First-principles data

* cubic GaP, (110) slab, 13.6 Å thick film: revPBE surface energy 0.65 J/m² [observed: surface energy 1.5 J/m² (single crystal, (110) face, indentation bend fracture)]
* MgSnO2 (space group P2_1/m, #11), (010) slab, 7.0 Å thick film: HSE06+D3(BJ) calculated smallest direct gap 2.716 eV
* TaNbC2 (space group P-3m1, #164): LAK density of states within about 0.4 eV of the Fermi level 0.370 states/eV per atom
* Na2Cu2TeO6 (space group C2/m, #12): GGA-PBEsol largest spin moment on one atom 0.543 μB